Simulation summary

Calculations on LaVSe4 (P-1, triclinic) with r2SCAN+rVV10 yield a formation energy of -1.31 eV/atom.
Measurements on CuSO4 (Pnma) find a formation enthalpy of -184 kcal/mol, or -1.3298 eV/atom (298 K, anhydrous crystalline). Calculations on copper(II) sulfate (P-42c, tetragonal) with r2SCAN+U yield a formation energy of -1.22 eV/atom.
Calculations on CaLaMgAl (F-43m, cubic) with r2SCAN yield a formation energy of -0.24 eV/atom.
With r2SCAN+rVV10, we obtain for K(NH3)2S (C2/c, monoclinic) a formation energy of -0.47 eV/atom.
With r2SCAN, we obtain for HfTiPd (I4mm, tetragonal) a formation energy of -0.47 eV/atom.
Calculations on La6GaAl2 (Immm, orthorhombic) with r2SCAN yield a formation energy of -0.30 eV/atom.
With r2SCAN, we obtain for Ba4LuSbO8 (Cmmm) a formation energy of -2.92 eV/atom.
With r2SCAN, we obtain for YFe2Ga2B (P4/mmm) a formation energy of -0.39 eV/atom.
With r2SCAN, we obtain for PaHg (P-6m2, hexagonal) a formation energy of -0.01 eV/atom.
With r2SCAN, we obtain for Pd8PtIn2 (C2/m) a formation energy of -0.33 eV/atom.
Calculations on TiVB2 (Amm2, orthorhombic) with r2SCAN yield a formation energy of -0.89 eV/atom.
Calculations on Ti6BTe2 (P-62m, hexagonal) with r2SCAN yield a formation energy of -0.56 eV/atom.
Calculations on Ca2FeAl2Si4BO16 (P-1, triclinic) with r2SCAN+U yield a formation energy of -3.06 eV/atom.
Experiment gives Pt(NH3)2Cl2 (P-1) a formation enthalpy of -467.4 kJ/mol (298 K, cis isomer). With r2SCAN+rVV10, we obtain for Pt(NH3)2Cl2 (P-1) a formation energy of -0.58 eV/atom.
With r2SCAN, we obtain for Zr2Zn2Ga (C2/m, monoclinic) a formation energy of -0.44 eV/atom.
With r2SCAN, we obtain for Hf6ZnIn5 (Cmmm) a formation energy of -0.24 eV/atom.
Calculations on SrCa2RhO6 (P21/c, monoclinic) with r2SCAN yield a formation energy of -2.16 eV/atom.
Calculations on RuSbP (Pmn21, orthorhombic) with r2SCAN yield a formation energy of -0.43 eV/atom.
With r2SCAN+rVV10, we obtain for 2H-gadolinium diiodide a formation energy of -1.53 eV/atom.
With r2SCAN, we obtain for Y2MgSe4 (I-42d) a formation energy of -1.94 eV/atom.
Calculations on CaAu3Ga4 (P4/mmm, tetragonal) with r2SCAN yield a formation energy of -0.45 eV/atom.
With r2SCAN, we obtain for La6Rh3Zn (P21/m, monoclinic) a formation energy of -0.56 eV/atom.
With r2SCAN, we obtain for Fr3RbTe2O8 (P-3m1, trigonal) a formation energy of -1.50 eV/atom.
With r2SCAN+U+rVV10, we obtain for CsMnRhCl6 (P312, trigonal) a formation energy of -1.43 eV/atom.